AM05 gives CdPb2S3 (space group Immm) a directionally averaged hole effective mass (harmonic mean) of 0.267 m_0.

DFT (r2SCAN) gives AgTlSnClF5 (space group P1, No. 1) (remark: doubtful) a directionally averaged hole effective mass (harmonic mean) of 7.466 m_0.

DFT-PBEsol predicts that Rb2KTcO4 (space group I-4) (remark: doubtful) has a directionally averaged hole effective mass (harmonic mean) of 5.655 m_0.

DFT-PBEsol predicts that Ca2CdWO6 (space group R3, No. 146) (remark: doubtful: two programs disagree under PBEsol) has a directionally averaged hole effective mass (harmonic mean) of 3.230 m_0.